DFT results

ZnMn3O7·3H2O (R-3) by r²SCAN+U+rVV10 → mean spins with what they induce (Mn) 3 μB
FeHfSbO6 (#102) by r²SCAN+U → mean spins with what they induce (Fe) 5 μB
V4NiAuC2 (#187) by r²SCAN → mean spins with what they induce (Ni) 0.20 μB
EuAu (#62) by r²SCAN+U → mean spins with what they induce (Eu) 7.29 μB
Li5MnO4 (P-1) by r²SCAN+U → mean spins with what they induce (Mn) 4 μB
Mn2PaF11 (C2/c) by r²SCAN+U → mean spins with what they induce (Mn) 4 μB
Ba3Ti2VO8 (#164) by r²SCAN+U → mean spins with what they induce (V) 3 μB
Gd2Ti2O5Te2 (#139) by r²SCAN → mean spins with what they induce (Gd) 6.99 μB
hexagonal yttrium orthoferrite (#185) by r²SCAN → mean spins with what they induce (Fe) 4.75 μB
InV(BF4)F2 (#1) by r²SCAN+U+rVV10 → mean spins with what they induce (V) 3 μB
In2CrF8 (#12) by r²SCAN+U → mean spins with what they induce (Cr) 4 μB
Ba2IrO4 (I4/mmm) by r²SCAN → mean spins with what they induce (Ir) 0.83 μB
V6AuSn (#200) by r²SCAN (remark: With all its spins parallel, the crystal lies 49 meV per spin above this order in r2SCAN, which is far less than in the model. So its spins don't follow the model, and none of these values can be relied on) → mean spins with what they induce (V) 1.66 μB
BaAcMnO4 (#107) by r²SCAN → mean spins with what they induce (Mn) 3.98 μB
K3Ba2RuO6 (#12) by r²SCAN → mean spins with what they induce (Ru) 3 μB
EuCuAs (#194) by r²SCAN+U → mean spins with what they induce (Eu) 7 μB